DFT results

The La_Hf–F_O center in ordered Hf0.5Zr0.5O2 [Pc] (polar orthorhombic phase, Hf and Zr in alternate (001) planes, charge +1, spin 1/2, on the O site with 1 Hf and 2 Zr at a mean 2.11 Å, about C1 symmetry, nucleus: Zr with 7 O at 2.02 to 2.29 Å, 4.02 Å from the atom with the most spin) was studied in DD-PBE0 on HSE06 geometries (remark: a lower, rearranged state exists; the isotropic part is numerically unsure by about 3 MHz; the isotropic part lacks core polarization), where its ⁹¹Zr isotropic hyperfine coupling constant equals -14.1 MHz.

The Si_Zr–Ge_Zr center in baddeleyite (zirconia) (charge +1, spin 1/2, about C1 symmetry, nucleus: Zr with 7 O at 2.00 to 2.44 Å, 2.12 Å from the atom with the most spin) was studied in PBEsol on HSE06 geometries (remark: the isotropic part is numerically unsure by about 3 MHz; the isotropic part lacks core polarization), where its ⁹¹Zr isotropic hyperfine coupling constant equals 8.96 MHz.